Computed values

Calculations on Cd-doped 3C-SiC (F-43m, 7.6×10²⁰ cm⁻³, 1.56% of Si sites substituted) (without spin-orbit coupling, periodic arrangement of neutral dopant atoms, undoped bulk r2SCAN cell dimensions) with TASK on r²SCAN geometries (remark: not checked against measurements) yield a doping-induced conduction band edge shift (aligned at the host cores) of 0.092 eV, an unfolded spectral weight of the conduction band minimum of 96 %, a Cd character at the bottom of the conduction band of 1.8 % and a difference in conduction band edge energy between spin channels (minority minus majority) of 0.008 eV.
With LAK on r²SCAN geometries, we obtain for an In atom (bonded to 4 O and 1 H; to 5 O without the defect; 1.86 Å from the defect) at interstitial H (charge -1; as H on metal; nearest metals In at 1.8 Å, In at 1.9 Å, In at 3.1 Å, In at 3.3 Å and Ga at 3.4 Å) in amorphous multicomponent oxide with In, Ga and Zn cations in a mole ratio of 3:1:1 (remark: such values missed their lab check, which had only other elements; a learned potential made the glass; usually not the lowest form at this charge) a ¹¹⁵In nuclear quadrupole coupling constant (C_Q) of -202 MHz.
With r²SCAN+rVV10, we obtain for RuO4 adsorbed on α-cristobalite SiO2(101) with 4.9 F per nm² (coverage 0.61 per nm², intact) a minimum non-bonding separation of adsorbate Ru from surface F of 3.21 Å and a largest Δr(Ru–O) upon adsorption of 0.007 Å.
With PBEsol, we obtain for the band of the symmetric Mo-O stretch of O bonded to C and two Mo (mixed with the symmetric Mo-C stretch of C bonded to three Mo, O and W; one mode per cell) at the reacting site after the step W(CO)6 → W(CO)5* + CO* on Mo(110) (clean) (A_cell = 1.1 nm²) (remark: such values missed their lab check in r2SCAN+rVV10; the product may have lower forms) a harm. freq. of 412 cm^-1.
With r²SCAN+rVV10, we obtain for the band of the antisymmetric Mo-F stretch of F bonded to Al and Mo (mixed with the motion of the slab's own bonds; 2 modes per cell) at the reacting site after the step MoF6 → MoF5* + F* on bare Al(111) (1.1 nm² cell) (remark: the product may have lower forms; less sure, as it couples to atoms that were held) a contribution of the assigned motion to the band of 55 %.
With transition-state theory with Eckart tunneling on ωB97M-V//ωB97X-D3(BJ), we obtain for the gas-phase abstraction Mo((CH3)3CN)2Cl2 + OH → Mo(CH3C(CH2)(CH3)N)((CH3)3CN)Cl2 + H2O (remark: not checked against measurements) a log₁₀ reaction probability per collision (100 °C, high-pressure limit) of -3.5, a log₁₀ reaction probability per collision (200 °C, high-pressure limit) of -3.6, a log₁₀ reaction probability per collision (300 °C, high-pressure limit) of -3.7 and a log₁₀ reaction probability per collision (400 °C, high-pressure limit) of -3.7.
With HSE06 on r²SCAN+rVV10 geometries, we obtain for Mg-doped antipolar orthorhombic Pbca Hf0.5Zr0.5O2 with 6.25% Mg on the cation sites and 3.12% charge-compensating O vacancies on the O sites (in-plane lattice fixed to the polar phase's (001) plane at 0% biaxial strain, most stable orientation of this phase, one Hf15Zr15Mg2O62 special quasirandom structure) (remark: not checked against measurements) a film energy relative to the polar orthorhombic phase (Pca2_1) film of -6.1 meV per formula unit.
With PBEsol, we obtain for an interstitial nickel atom (Ni_i) in HfSiO4 (I4_1/amd) (in the lowest-energy configuration along its migration path) (remark: not checked against measurements) a ΔV_rel (q = +2, E_F = E_V) of 6.9 Å^3 and a relaxation volume in charge state +2 with the Fermi level at the conduction band minimum of 14.2 Å^3.
Calculations on SiHCl3* dissociation to SiHCl2* and Cl* on CH3CH(CH3)O-precovered (4.4 nm⁻²), Si-terminated C54-TiSi2(111) (lateral cell area: 1.36 nm²) with r²SCAN+rVV10//rev-vdW-DF2 (remark: the same calculation in rev-vdW-DF2 missed its lab check on clean surfaces' barriers; the layer has a lower arrangement that the search missed; the surface itself rearranges; counts from the reactant's rearranged layer; the search may have missed a lower arrangement of the layer; the barrier may be too low, as DFT didn't follow the whole path; a lower path may have been missed) yield a transition-state energy relative to the gas-phase reactant of 1.56 eV.
Calculations on a F adatom on Rh(110) with r²SCAN+rVV10 (remark: this method missed its lab check on barriers; the slab's magnetism may be an artefact) yield an E_d (hopping, easiest direction) of 0.156 eV and a hopping diffusion barrier E_hop along the next-easiest direction after the easiest of 0.188 eV.
With r²SCAN ΔSCF on HSE06 geometries, we obtain for an O atom (bonded to 3 Ga at 1.87 to 2.00 Å and 1 Zn at 2.29 Å; 2.5 Å from the defect's centre; 4.9 Å into the amorphous In3GaZn2O8 from the interface) at an O vacancy with added F (charge +1; 2.8 Å into the amorphous In3GaZn2O8 from the interface) in a stack of amorphous HfO2 on amorphous In3GaZn2O8 (remark: atoms' shifts narrowly missed their lab check; one small model of the interface) an O 1s binding energy shift relative to the average inside the defect-free amorphous In3GaZn2O8 of 1.27 eV.
With LDA, we obtain for anatase TiO2 with 1 Y for Ti and 1 interstitial Li in 16 formula units (lowest arrangement found, stress-free, space group P1, the ideal anatase cell's axes a ≤ b) (remark: the same calculation in PBEsol on the r2SCAN+rVV10 structure missed its lab check) an aa component of the electronic dielectric tensor of 6.56, a b-axis optical permittivity of 6.51 and an optical-frequency dielectric constant for E ∥ c of 5.98.